Computed values

| Formula | Symmetry | Case | Theory | Result | experimental value |
|---|---|---|---|---|---|
| CaAu2 | Imma | - | HSE06 | DOS near EF (about ±0.2 eV) 0.269 states/eV per atom | - |
| Co | Pm-3n | - | PBEsol | DOS near EF (about ±0.2 eV) 1.160 states/eV per atom; spin polarization near the Fermi level -75.19 %; highest spin magnetic moment among all atomic sites 1.746 μ_B | Co (phase not stated): ordered moment = 1.71 μB (for Co, spin moment, 3d plus 4s, neutron diffraction) |
| F1 I3 K2 V1 | Immm | - | PBEsol+SOC | DOS near EF (about ±0.2 eV) 0.411 states/eV per atom; highest spin magnetic moment among all atomic sites 2.629 μ_B; largest magnitude of the atomic orbital moment μL 0.032 μ_B | - |
| As2 Ba2 Mn1 O2 Zn2 | I4/mmm | +0.5% biaxial strain in the (001) plane | r2SCAN | DOS near EF (about ±0.2 eV) 0.051 states/eV per atom; spin polarization near the Fermi level 45.47 %; highest spin magnetic moment among all atomic sites 4.190 μ_B; strain energy per atom 0.500 meV/atom; ⟨σ∥⟩ (tension positive) 0.824 GPa | - |
| Co1 Zr2 | I4/mmm | on the lattice of Ti2Co | PBEsol | DOS near EF (about ±0.2 eV) 0.860 states/eV per atom; ⟨vF⟩ 3.760 10⁵ m/s | - |
| MgCdPd3Si | R3m | -0.8% uniaxial strain along [1-100] | r2SCAN | DOS near EF (about ±0.2 eV) 0.195 states/eV per atom; strain energy per atom 0.506 meV/atom; uniaxial normal stress (compression negative) -1.243 GPa | - |
| Ga1 In2 Zr1 | I4/mmm | - | r2SCAN | DOS near EF (about ±0.2 eV) 0.277 states/eV per atom; ⟨vF⟩ 7.925 10⁵ m/s | - |
| Co1 Hf1 Mn1 Ti1 | P4mm | - | r2SCAN | DOS near EF (about ±0.2 eV) 0.431 states/eV per atom; ⟨vF⟩ 3.121 10⁵ m/s | - |
| Nb1 O1 | Pm-3m | +3% biaxial strain in the (110) plane | PBEsol | DOS near EF (about ±0.2 eV) 0.425 states/eV per atom; strain energy per atom 32.09 meV/atom; ⟨σ∥⟩ (tension positive) 13.40 GPa | - |
| ordered Ta0.5Nb0.5 | Cmme | on the lattice of TaW | LDA | DOS near EF (about ±0.2 eV) 1.372 states/eV per atom; ⟨vF⟩ 4.615 10⁵ m/s | - |
| Al1 In1 Se2 Te1 | Cm | +1.6% biaxial strain in the (001) plane | TM | DOS near EF (about ±0.2 eV) 0.053 states/eV per atom | - |
| GeSi3 | Cc | -1.5% uniaxial strain along [100] | PBEsol | DOS near EF (about ±0.2 eV) 0.149 states/eV per atom; strain energy per atom 1.903 meV/atom; uniaxial normal stress (compression negative) -2.224 GPa | - |
| MgY2Li | P4mm | - | PBEsol | DOS near EF (about ±0.2 eV) 1.215 states/eV per atom; ⟨vF⟩ 2.201 10⁵ m/s; VRH shear modulus G 17.52 GPa; modulus of elasticity (Hill average) 44.97 GPa; C11 52.09 GPa; C12 20.88 GPa | - |
| Cu1 Hf4 Ni1 | P4/mmm | - | HSE06 | DOS near EF (about ±0.2 eV) 0.513 states/eV per atom; VRH shear modulus G 61.86 GPa; modulus of elasticity (Hill average) 159.6 GPa; C11 234.8 GPa; C12 56.14 GPa; C13 95.30 GPa | - |
| Ga1 Pd2 Sr1 | R-3m | - | BEEF-vdW | DOS near EF (about ±0.2 eV) 0.483 states/eV per atom; ⟨vF⟩ 6.440 10⁵ m/s | - |
| BaSrCa2Pt | P4/mmm | - | PBEsol | DOS near EF (about ±0.2 eV) 0.740 states/eV per atom; VRH shear modulus G 13.84 GPa; modulus of elasticity (Hill average) 35.44 GPa; C11 52.85 GPa; C12 15.02 GPa; C13 12.49 GPa | - |